We ran PET-OMat-S (machine-learned potential) on Be<sub>3</sub>SnS<sub>3</sub>Se (Pmm2) and found that its lowest optical phonon at the zone centre (negative if imaginary) is 35.69 cm⁻¹.